Computed values

Q: What does DFT-r2SCAN give for InBNAs in P3m1 (on the lattice of GaBNAs) (remark: doubtful)?
A: The density of states N(E) averaged over approximately EF ± 0.2 eV is 0.289 states/eV per atom and the Fermi velocity averaged over the Fermi surface is 8.492 10⁵ m/s.

Task: estimate the DFT-r2SCAN result for Zn3As2 (zinc arsenide) in Pn-3m (on the lattice of Zn3P2).
Answer: density of states N(E) averaged over approximately EF ± 0.2 eV 0.099 states/eV per atom

Q: What does DFT (LDA) give for Sb2TiAlO6 in Pmm2?
A: The density of states N(E) averaged over approximately EF ± 0.2 eV is 0.245 states/eV per atom, the spin polarization near the Fermi level is 42.43 % and the highest spin magnetic moment among all atomic sites is 0.410 μ_B.

Q: What does DFT-PBEsol give for Sb2O4Se in C2/m (at 6 GPa)?
A: The density of states N(E) averaged over approximately EF ± 0.2 eV is 0.325 states/eV per atom.

Task: estimate the optB88-vdW result for NiAs-type molybdenum mononitride in P63/mmc.
Answer: density of states N(E) averaged over approximately EF ± 0.2 eV 0.498 states/eV per atom and Fermi velocity averaged over the Fermi surface 6.602 10⁵ m/s

Task: estimate the DFT-PBE result for Ru3Nb2Ta in P4/mmm.
Answer: density of states N(E) averaged over approximately EF ± 0.2 eV 1.028 states/eV per atom

Q: What does DFT-PBEsol give for ordered TiSi0.5Ge0.5 in P-6m2 (-2.4% biaxial strain in the (0001) plane) (remark: doubtful)?
A: The density of states N(E) averaged over approximately EF ± 0.2 eV is 0.678 states/eV per atom.

Q: What does revTPSS give for Al3Co in Imm2?
A: The density of states N(E) averaged over approximately EF ± 0.2 eV is 0.342 states/eV per atom and the Fermi velocity averaged over the Fermi surface is 4.548 10⁵ m/s.